Calculations on Br<sub>3</sub>CF (#62) with r2SCAN+rVV10 yield a cell volume per atom of 25.2 Å³/atom.
Calculations on BaCeN<sub>2</sub> (#166) with PBE yield an E<sub>f</sub> of -1.01 eV/atom.